First-principles data

We ran PBEsol on r2SCAN geometries on the recoil ejection of F from the surface of Si(100)-(2×1), with one Cl on each dimer atom, then modified (Cl replaced by F: 1.7 per nm²) (kick along the outward normal to the F atom, which has 1 F-Si bond to the surface and lies 0.44 Å below the highest atom, 1.18 nm² cell at 0 K) (remark: the same calculation in r2SCAN missed its lab check on differences between elements' cohesive energies) and found that its frozen-atom removal energy (to take neutral F far away with every atom frozen) is 6.11 eV.